| formula | space group | case | method | remark | result |
|---|---|---|---|---|---|
| bcc W(111) slab | - | 15.6 Å film | DFT-PBE | - | density of states at the Fermi level 0.428 states/eV per atom |
| alpha-MoSi₂(110) slab | - | 11.3 Å film | vdW-DF-C09 | - | density of states at the Fermi level 0.346 states/eV per atom |
| tetragonal TaSi₂(001) slab | I4/mmm, tetragonal | 12.3 Å film | DFT-PBEsol | - | density of states at the Fermi level 0.343 states/eV per atom |
| trigonal VSeTe | P3̄m1, trigonal | 2D sheet, 3 layers | PBE+D2 | - | density of states at the Fermi level 0.191 states/eV per atom; spin polarisation near the Fermi level -34.57 %; largest spin moment on one atom 0.844 μB |
| face-centered cubic Rh(111) slab | - | 6.5 Å film | PBEsol+SOC | - | density of states at the Fermi level 1.515 states/eV per atom |
| hexagonal TiGe(0001) slab | P6₃/mmc, hexagonal | 12.7 Å film | DFT-r2SCAN | - | density of states at the Fermi level 0.235 states/eV per atom |
| monoclinic LuZrAu₄(100) slab | C2/m, monoclinic | 8.9 Å film | DFT-r2SCAN | doubtful | density of states at the Fermi level 0.795 states/eV per atom |
| γ-TiCu | P4/nmm, tetragonal | - | DFT-PBE | - | density of states at the Fermi level 0.617 states/eV per atom; mean Fermi velocity 3.895 10⁵ m/s |
| rhombohedral TiPS₃ | R3̄, rhombohedral | 2D sheet, 3 layers | DFT-r2SCAN | - | density of states at the Fermi level 0.252 states/eV per atom; spin polarisation near the Fermi level -82.53 % |
| MnP-type NiSi(100) slab | - | 5.1 Å film | DFT-r2SCAN | - | density of states at the Fermi level 0.770 states/eV per atom |
| trigonal CdSiS₃ | P3m1, trigonal | - | PBEsol+D3+SOC | - | density of states at the Fermi level 0.310 states/eV per atom |
| CoPdSi2 | P21 | - | DFT-r2SCAN | - | density of states at the Fermi level 0.420 states/eV per atom |
| Co | - | (111)-oriented film, about 10 Å thick | DFT-PBEsol | - | density of states at the Fermi level 1.402 states/eV per atom; spin polarisation near the Fermi level -78.26 %; largest spin moment on one atom 1.728 μB |
| orthorhombic ordered MnGa₀.₅Al₀.₅(110) slab | Pmmm, orthorhombic | 13.0 Å film | WC | doubtful | density of states at the Fermi level 0.658 states/eV per atom; spin polarisation near the Fermi level -46.42 % |
| MnP-type PdSi(100) slab | - | 8.3 Å film | WC | - | density of states at the Fermi level 0.333 states/eV per atom |
| CoFe | - | (110)-oriented film, about 12 Å thick | DFT-PBE | - | density of states at the Fermi level 0.591 states/eV per atom; spin polarisation near the Fermi level -43.81 %; largest spin moment on one atom 2.899 μB |